First-principles data

formula	symmetry	system	functional	SOC-corrected G₀W₀ bandgap (HSE06 starting point) [eV]	conduction band edge spin splitting (HSE06+G0W0 with SOC) [eV]	offset of the lowest unoccupied d level above the conduction band edge from HSE06-based G₀W₀ including spin-orbit coupling [eV]
NiSeO4	Cmcm	start: HSE06	spin-polarised G₀W₀@HSE06 (with r2SCAN+U's spin-orbit coupling added)	5.66	0.00	0.64